Within r²SCAN+rVV10, GeH<sub>4</sub> at the OH-terminated 4H-SiC(0001) surface, one OH per topmost Si (not dissociated, surface concentration 1.02E14 cm-2) (remark: an idealized termination) is found to have a min. nonbonded d(Ge···O), Ge in adsorbate, O in surface of 3.26 angstrom and a largest Δd(Ge-H) on adsorption of 0.003 angstrom.